Compound  Space group  Functional  Result
La3Fe7Ga2  R-3m  r²SCAN  Bader partial charge averaged over La sites 1.13 e; Bader partial charge averaged over Fe sites -0.36 e; Bader partial charge averaged over Ga sites -0.42 e
Rb<sub>2</sub>BiNpSe<sub>4</sub>  P2/m  r²SCAN+rVV10  Bader partial charge averaged over Rb sites 0.79 e; Bader partial charge averaged over Bi sites 1.19 e; Bader partial charge averaged over Np sites 1.80 e; Bader partial charge averaged over Se sites -1.14 e
Mn<sub>6</sub>FeCo<sub>5</sub>  Immm  r²SCAN  Bader partial charge averaged over Mn sites 0.44 e; Bader partial charge averaged over Fe sites -0.25 e; Bader partial charge averaged over Co sites -0.48 e
CaCuGe3  P2/m  r²SCAN  Bader partial charge averaged over Ca sites 1.39 e; Bader partial charge averaged over Cu sites -0.27 e; Bader partial charge averaged over Ge sites -0.38 e
SrCoGe  P4/nmm  r²SCAN+rVV10  Bader partial charge averaged over Sr sites 1.16 e; Bader partial charge averaged over Co sites -0.13 e; Bader partial charge averaged over Ge sites -1.03 e
DyFeGe<sub>2</sub>  P2<sub>1</sub>/m  r²SCAN  Bader partial charge averaged over Dy sites 1.59 e; Bader partial charge averaged over Fe sites -0.20 e; Bader partial charge averaged over Ge sites -0.70 e
Zr<sub>6</sub>NiGa<sub>2</sub>  P-62m  r²SCAN  Bader partial charge averaged over Zr sites 0.89 e; Bader partial charge averaged over Ni sites -2.02 e; Bader partial charge averaged over Ga sites -1.65 e
TiW<sub>2</sub>  P-3m1  r²SCAN  Bader partial charge averaged over Ti sites 1.22 e; Bader partial charge averaged over W sites -0.61 e
Ca2ZnAl2  Immm  r²SCAN  Bader partial charge averaged over Ca sites 1.30 e; Bader partial charge averaged over Zn sites -1.52 e; Bader partial charge averaged over Al sites -0.54 e
Hg<sub>3</sub>Bi<sub>4</sub>Sb<sub>2</sub>  P-1  r²SCAN+rVV10  Bader partial charge averaged over Hg sites -0.14 e; Bader partial charge averaged over Bi sites 0.13 e; Bader partial charge averaged over Sb sites -0.06 e
Li<sub>2</sub>Ni<sub>2</sub>PdO<sub>6</sub>  C2/m  r²SCAN+U  Bader partial charge averaged over Li sites 0.91 e; Bader partial charge averaged over Ni sites 1.44 e; Bader partial charge averaged over Pd sites 1.48 e; Bader partial charge averaged over O sites -1.03 e
Ba<sub>2</sub>InGe<sub>3</sub>  Cm  r²SCAN  Bader partial charge averaged over Ba sites 1.21 e; Bader partial charge averaged over In sites -0.28 e; Bader partial charge averaged over Ge sites -0.71 e
ZrCrGe  Pnma  r²SCAN  Bader partial charge averaged over Zr sites 1.38 e; Bader partial charge averaged over Cr sites 0.30 e; Bader partial charge averaged over Ge sites -1.68 e
ordered V<sub>2</sub>W<sub>2.5</sub>Mo<sub>0.5</sub>  P4/mmm  r²SCAN  Bader partial charge averaged over V sites 0.75 e; Bader partial charge averaged over W sites -0.60 e; Bader partial charge averaged over Mo sites 0.01 e
NaEuPd<sub>4</sub>  F-43m  r²SCAN  Bader partial charge averaged over Na sites 0.80 e; Bader partial charge averaged over Eu sites 1.38 e; Bader partial charge averaged over Pd sites -0.55 e
Ba<sub>3</sub>In<sub>2</sub>Sn<sub>4</sub>  C2/m  r²SCAN  Bader partial charge averaged over Ba sites 1.23 e; Bader partial charge averaged over In sites -0.10 e; Bader partial charge averaged over Sn sites -0.87 e